Simulation summary

Within RPBE, Ti at the Σ3 (112)[1-10] symmetric tilt grain boundary in bcc W (one solute atom per 0.74 nm²) (remark: the same calculation in r2SCAN missed its lab check) is found to have a solute segregation energy to the lowest-energy site from a substitutional site in bulk W (negative if bound) of 0.17 eV.
P segregated to the coincidence interface between W(001) and TiN(001) (on the most loosely packed W site, 0.80 nm²/solute, 8:9 matched surface cells, rotated 45°, TiN strained by -0.2%/-0.2%) was studied in r²SCAN (remark: not checked against measurements; an idealized interface, with no sites tried inside the TiN), where its segregation energy relative to a substitutional site in bulk W (negative = favorable segregation) equals -1.35 eV.